[r2SCAN+rVV10] α-cristobalite SiO2(101) with a single-silanol density of 4.9 nm⁻², loss peak (mostly the O-H stretch of weakly hydrogen-bonded OH bonded to Si) in the infrared difference spectrum (after less before, reacting groups only, field normal to the surface, 20 cm-1 line width) of the step O-MoCl4* + H2S → O-MoCl3(SH)* + HCl (earlier: MoCl5 binds at O-H and loses Cl as HCl), 1.6 nm² supercell (remark: not checked against measurements; the product may have lower forms): infrared (IR) absorption intensity lost per simulation cell, as for one line of the same height = 12 km/mol